A neutral S vacancy (next to 2 Sn and 1 V) in VSnS4 in P2/c (24-atom cell) was studied in HISS, where its net spin magnetization integrated over the cell equals 6 μB and its largest atomic spin magnetic moment equals 1.823 μB.
Substitutional plutonium on the uranium site (Pu_U) in K4BaU3O12 in Im-3m (1/6 substitution) was studied in HISS, where its theoretical ε(lowest unoccupied) − ε(highest occupied) equals 3.869 eV, its net spin magnetization integrated over the cell equals 2 μB and its largest atomic spin magnetic moment equals 1.755 μB.
Within SevenNet-0 (machine-learned potential), CrZn4Ir4 in Cm (remark: doubtful: the cell and its end members may not have kept one structure) is found to have a ΔH_mix relative to CrIr8 (I4/mmm) and CrZn8 (I4/mmm) of -105.1 meV/atom.
Within DFT-r2SCAN, a neutral V vacancy (site 2 of 4) in CaV4O8 in P1 (26-atom cell, from the pure elements) (remark: doubtful: the cells may differ in a second way, such as a distortion that only some of them made, so their differences needn't come from the stated change) is found to have an E_form of 3.7 eV.
Sr2MgH6 in P-3m1 was studied in DFT (LDA), where its lowest photon energy hν with α ≥ 10 μm⁻¹ equals 3.352 eV, its R at 589 nm equals 17.88 %, its refractive index at a wavelength of 589 nm equals 2.465, its extinction coefficient at 589 nm equals 0.000, its refractive index at a wavelength of 193 nm equals 1.637 and its extinction coefficient at 193 nm equals 1.637.
Within DFT-r2SCAN, neutral interstitial lithium (Li_i) in Li2VF6 in P42/mnm (36-site supercell) is found to have a maximum host-atom displacement Δr_max of 0.224 Å.
Within DFT-PBEsol, a neutral C vacancy (next to 6 Ta) in ZrTaC2 in R-3m (32-atom cell) is found to have a density of states N(E) averaged over approximately EF ± 0.4 eV of 0.274 states/eV per atom.
LaIrPd in Imma was studied in DFT-PBEsol, where its bulk modulus equals 158 GPa.
Within r2SCAN+rVV10, BaPdNiZn in R3m is found to have a V/N of 22 Å³/atom.
Te substituting for I in BeZnI4 in C2 (1 in 24) was studied in HSE06+D3, where its theoretical widest gap in the density of states around EF equals 2.055 eV, its theoretical ε(lowest unoccupied) − ε(highest occupied) equals 1.833 eV, its net spin magnetization integrated over the cell equals 1 μB and its largest atomic spin magnetic moment equals 0.590 μB.
Within DFT-r2SCAN, substitutional hafnium on the niobium site (Hf_Nb) in niobium monosulfide (NbS) in P-3m1 (1/18 substitution) is found to have a unit cell dimension a of 3.301 Å, a unit cell dimension c of 6.651 Å, an average nearest-neighbor distance at the 6-coordinate dopant site of 2.536 Å and a lattice volume change on a per-atom basis of 0.571 %.
Within MGGAC, the (001) surface of Mg4In3 in Immm (11.1 Å thick film) (remark: doubtful) is found to have a density of states N(E) averaged over approximately EF ± 0.2 eV of 0.460 states/eV per atom.
The (11-20) surface of Co4NiCu in P3m1 (6.1 Å film) was studied in vdW-DF (remark: doubtful: it includes the strain energy of another functional's geometry), where its γ_surf equals 2.4 J/m^2.
The (100) surface of Ag5Al3 in C2/m (4.6 Å film) was studied in DFT-HSE06 (remark: doubtful), where its E_vac − EF equals 4.2 eV.
Within DFT-HSE06, the (001) surface of Sc3As2Se in Immm (11.5 Å film) is found to have a density of states N(E) averaged over approximately EF ± 0.2 eV of 0.391 states/eV per atom.
Ti3Ru in P4/mmm was studied in r2SCAN+SOC, where its density of states N(E) averaged over approximately EF ± 0.4 eV equals 1.108 states/eV per atom.
Ta2NbB6 in P-31m was studied in DFT-r2SCAN, where its density of states N(E) averaged over approximately EF ± 0.4 eV equals 0.308 states/eV per atom.
The (100) surface of Ti3Sn2N5 in C2/m (5.0 Å film) was studied in DFT-HSE06, where its E_vac − EF equals 3.7 eV.
Within optB88-vdW, Sr2TeBr2 in R-3m is found to have a directional harmonic mean hole mass ⟨1/mh*⟩⁻¹ of 0.698 m_e.
Within DFT-HSE06, the (11-20) surface of MgCd4S3Se2 in R3m (4.2 Å thick film) is found to have a mean nearest-neighbor separation of 2.468 Å, a film thickness measured between the outermost atomic centers of 2.771 Å and a closest atom–atom distance of 2.360 Å.
Within r2SCAN+rVV10, the (10-11) surface of μ-Nb7Fe6 (8.4 Å thick film) is found to have a net spin moment of 1.1 Bohr magnetons per atom.
Within BEEF-vdW, the (100) surface of Pt3Au2Cu4 in C2/m (16.0 Å thick film) (remark: doubtful: it includes the strain energy of another functional's geometry) is found to have a γ_surf of 1.4 J/m^2.
The (010) surface of Sr2N2Cl in C2/c (6.1 Å thick film) was studied in DFT-r2SCAN, where its E_vac − EF equals 1.5 eV.
Within AM05, BaSr2SnO in P4/mmm is found to have a theoretical bandgap of 0.0 eV.
A neutral vacant silicon site (Va_Si) in PdNi2Si2 in P4/mbm (30-site supercell) was studied in DFT (LDA), where its density of states N(E) averaged over approximately EF ± 0.4 eV equals 0.310 states/eV per atom.
The (101) surface of La2Y4Sn3O2 in I4/mmm (4.6 Å thick film) was studied in HISS (remark: doubtful: it includes the strain energy of another functional's geometry), where its γ_surf equals 1.0 J/m^2.
A neutral selenium antisite on the tellurium site (Se_Te) (next to 1 Ga and 2 In) in InGa7Te2Se6 in P1 (vs. pure elements, 32 atoms/cell) was studied in r2SCAN+D3(BJ) (remark: doubtful: it includes the strain energy of another functional's geometry), where its E_form equals -0.6 eV.
A neutral vacant titanium site (Va_Ti) in TiNbZn2 in P4/mmm (32-site supercell) was studied in DFT-r2SCAN, where its density of states N(E) averaged over approximately EF ± 0.4 eV equals 0.715 states/eV per atom.
The (001) surface of SiGe in P4122 (9.7 Å thick hydrogen-passivated film) was studied in HISS, where its E_vac − E_CBM equals 3.4 eV.
Within DFT-HSE06, the (100) surface of LiCaBi in Pnma (11.5 Å film) is found to have a mean nearest-neighbor separation of 2.895 Å, a film thickness measured between the outermost atomic centers of 13.47 Å and a closest atom–atom distance of 2.676 Å.
Substitutional molybdenum on the titanium site (Mo_Ti) in barium titanate (BaTiO3) in Amm2 (1/8 substitution) was studied in Hartree-Fock, where its theoretical ε(lowest unoccupied) − ε(highest occupied) equals 10.60 eV.
A neutral vacant tellurium site (Va_Te) (next to 1 Mg and 3 Zn) in MgZn4S3Te2 in Cm (30-site supercell) was studied in DFT-r2SCAN, where its mean outward NN displacement Δr around the defect equals -0.405 Å and its maximum host-atom displacement Δr_max equals 0.634 Å.